crystal, space group, case, functional, remark, result
InAl6P7, "I-4m2, no. 119", "neutral phosphorus vacancy defect (site 3 of 4), 28-atom cell", r²SCAN, -, average outward movement of the atoms coordinating the defect site -0.106 Å; greatest distance moved by any host atom 0.753 Å
chalcopyrite AgAlS2, I-42d, -, r²SCAN, -, G_Hill 20.42 GPa; modulus of elasticity (Hill average) 55.91 GPa; elastic tensor component C11 92.58 GPa; elastic tensor component C12 61.59 GPa; elastic tensor component C13 61.82 GPa; elastic tensor component C33 83.78 GPa
U2SiGeO8, "I-4, no. 82", -, r²SCAN, -, largest local spin magnetic moment μ_spin 1.986 μB
Bi3SeS3, "P2_1/m, no. 11", "antimony on the selenium site, 1 in 4", OFR2, doubtful, ΔE_sub 0.6 eV
Sc3Au2Zn4, "C2/m, no. 12", -, GGA-PBEsol, -, E_f -0.6 eV per atom
SrRh2, "P6_3/mmc, no. 194", "(10-10) face, 9.3 Å film", r²SCAN+SOC, doubtful: it includes the strain energy of another functional's geometry, surface formation energy 1.1 J m-2
TaW2SnS8, -, sheet, GGA-PBEsol, -, average DOS within approximately ±0.4 eV of the Fermi level 0.301 states/eV per atom
Ba2AgIn7, C222, "Mg substituting for In (site 1 of 5), 1 in 21", GGA-PBEsol, -, average DOS within approximately ±0.4 eV of the Fermi level 0.389 states/eV per atom
FeNiSe4, C2/m, -, rMS-RPBEl, -, net magnetization 0.2 μB/atom
2H-NbTe2, "P6_3/mmc, no. 194", "isolated sheet, 2 layers", rev-vdW-DF2, -, E_vac − EF 5.3 eV
TiPt9Pd2, "P4/mmm, no. 123", "indium on the palladium site, 1 in 4", LDA, doubtful: it includes the strain energy of another functional's geometry, ΔE_sub -1.2 eV
UWB4, "Cmmm, no. 65", -, GGA-PBEsol, -, E_f -0.5 eV per atom
Ba2AgGa4Ge3, "P-4m2, no. 115", "neutral barium vacancy defect, 30-atom cell, from the pure elements", r²SCAN, -, energy of formation 2.9 eV
SrCa2Au, "P4/mmm, no. 123", "lithium on the gold site, 1 in 8", r²SCAN, -, average DOS within approximately ±0.4 eV of the Fermi level 0.868 states/eV per atom
Ag2Cu7, "C2/m, no. 12", "(100) face, 10.4 Å film", HSE06, doubtful: it includes the strain energy of another functional's geometry, surface formation energy 1.2 J m-2
In3Ga3SSe5, "Cm, no. 8", -, HISS, -, calculated minimum direct band gap 1.925 eV
CrRh3Pt2, Cm, -, GGA-PBEsol, -, density 15.21 g/cm^3; nearest-neighbor distance averaged over all atoms 2.582 Å; unit cell dimension a 10.01 Å; b lattice parameter 2.687 Å; cell parameter along the c axis 6.307 Å; β (conventional cell) 104.9 deg
Sr3MgAl8, "R3m, no. 160", "neutral strontium antisite on the magnesium site, 48-atom cell, from the pure elements", r²SCAN, -, energy of formation -1.2 eV
Ge2N2O, "Cmc2_1, no. 36", "bromine on the nitrogen site, 1 in 16", GGA-PBEsol, -, calculated largest Eg near the Fermi energy 1.163 eV; calculated gap between the highest occupied and lowest unoccupied levels 1.163 eV
LaSc3I4Br4, "Cm, no. 8", -, HSE06+D3(BJ), -, cell volume per atom 30 Å³/atom
MnFeB2, "Amm2, no. 38", -, r²SCAN+rVV10, -, average DOS within approximately ±0.4 eV of the Fermi level 0.352 states/eV per atom; spin polarisation near the Fermi level -14.61 %; largest local spin magnetic moment μ_spin 2.538 μB
Cs2GeBr6, "Fm-3m, no. 225", "(110) face, 7.5 Å film", GGA-PBEsol, -, VBM depth below vacuum 6.4 eV
SrNiF4, -, "(010) film, about 7 Å thick (on the ordered crystal's own axes)", vdW-DF-cx, not the ground state, largest local spin magnetic moment μ_spin 1.681 μB
IrNi, "R-3m, no. 166", "(10-10) face, 6.1 Å film", SCAN+rVV10, -, E_vac − EF 5.2 eV
Rb2NaHoF6, I4/m, "Cs substituting for Rb, 1 in 6", r²SCAN, -, total spin magnetic moment of the cell 12 μB; largest local spin magnetic moment μ_spin 3.889 μB
Cs3RbPd2H8, "P-4, no. 81", -, WC, -, calculated Eg 3.1 eV
Ni3N, "P6_322, no. 182", "oxygen on the nitrogen site, 1 in 6", GGA-PBEsol, -, average DOS within approximately ±0.4 eV of the Fermi level 0.723 states/eV per atom
CdSn4Te5, "I4/m, no. 87", "(100) face, 9.8 Å film", r²SCAN, -, electron affinity 4.0 eV
Zr2Pt2GaAl, P-6m2, "neutral Ga-on-Zr antisite, 36-atom cell, from the pure elements", r²SCAN+SOC, doubtful: it includes the strain energy of another functional's geometry, energy of formation 1.5 eV
Hf2ZrNbS8, "P3m1, no. 156", -, r²SCAN+D3(BJ), -, unit cell dimension a 3.579 Å; cell parameter along the c axis 23.45 Å
Mo3S2Se3Te, "Cm, no. 8", -, PET-OMAD-S+D3(BJ) (machine-learned potential), -, minimum optical phonon frequency ω_min at the Γ point (imaginary modes negative) 107.6 1/cm
BaGaGeH, "P3m1, no. 156", "(11-20) face, 10.8 Å film", HSE06, -, calculated minimum direct band gap 1.238 eV